- free pair of neutral carbon and technetium atoms, lowest-lying electronic state obtained: scalar-relativistic r2SCAN energy of the next electron configuration found above the lowest (1.3 Å apart) 0.04 eV, energy of the next electron configuration found above the lowest (1.4 Å apart) 0.18 eV
- free pair of neutral scandium and krypton atoms, lowest-lying electronic state obtained: scalar-relativistic r2SCAN energy of the next electron configuration found above the lowest (1.1 Å apart) 0.01 eV, energy of the next electron configuration found above the lowest (1.2 Å apart) 0.09 eV, energy of the next electron configuration found above the lowest (1.3 Å apart) 0.68 eV, energy of the next electron configuration found above the lowest (1.4 Å apart) 0.51 eV, energy of the next electron configuration found above the lowest (1.5 Å apart) 0.31 eV, energy of the next electron configuration found above the lowest (1.6 Å apart) 0.25 eV
- single gas-phase pair of neutral Ge atoms, lowest-lying electronic state obtained: scalar-relativistic r2SCAN energy of the next electron configuration found above the lowest (2 Å apart) 0.54 eV
- free pair of neutral lithium and magnesium atoms, lowest-lying electronic state obtained: scalar-relativistic r2SCAN energy of the next electron configuration found above the lowest (1.3 Å apart) 0.89 eV, energy of the next electron configuration found above the lowest (1.4 Å apart) 0.85 eV, energy of the next electron configuration found above the lowest (1.5 Å apart) 0.72 eV, energy of the next electron configuration found above the lowest (1.6 Å apart) 0.58 eV, energy of the next electron configuration found above the lowest (1.8 Å apart) 0.29 eV, energy of the next electron configuration found above the lowest (2 Å apart) 0.01 eV
- free pair of neutral titanium and platinum atoms, lowest-lying electronic state obtained: scalar-relativistic r2SCAN energy of the next electron configuration found above the lowest (0.3 Å apart) 0.55 eV, energy of the next electron configuration found above the lowest (0.35 Å apart) 0.40 eV, energy of the next electron configuration found above the lowest (0.45 Å apart) 0.08 eV, energy of the next electron configuration found above the lowest (0.5 Å apart) 0.57 eV, energy of the next electron configuration found above the lowest (0.6 Å apart) 0.26 eV, energy of the next electron configuration found above the lowest (0.7 Å apart) 0.90 eV
- an isolated pair of neutral Mn and W atoms, lowest electronic state found: scalar-relativistic r2SCAN energy of the next electron configuration found above the lowest (0.8 Å apart) 0.64 eV, energy of the next electron configuration found above the lowest (0.9 Å apart) 0.56 eV, energy of the next electron configuration found above the lowest (1 Å apart) 0.45 eV, energy of the next electron configuration found above the lowest (1.1 Å apart) 0.28 eV, energy of the next electron configuration found above the lowest (1.2 Å apart) 0.04 eV, energy of the next electron configuration found above the lowest (1.3 Å apart) 0.21 eV
- free pair of neutral helium and boron atoms, lowest-lying electronic state obtained: scalar-relativistic r2SCAN energy of the next electron configuration found above the lowest (2.2 Å apart) 0.39 eV, energy of the next electron configuration found above the lowest (2.4 Å apart) 0.23 eV, energy of the next electron configuration found above the lowest (2.6 Å apart) 0.14 eV
- free pair of neutral gallium and zirconium atoms, lowest-lying electronic state obtained: scalar-relativistic r2SCAN energy of the next electron configuration found above the lowest (0.8 Å apart) 0.67 eV, energy of the next electron configuration found above the lowest (0.9 Å apart) 0.48 eV, energy of the next electron configuration found above the lowest (1 Å apart) 0.07 eV, energy of the next electron configuration found above the lowest (1.1 Å apart) 0.36 eV, energy of the next electron configuration found above the lowest (1.2 Å apart) 0.70 eV, energy of the next electron configuration found above the lowest (1.3 Å apart) 0.78 eV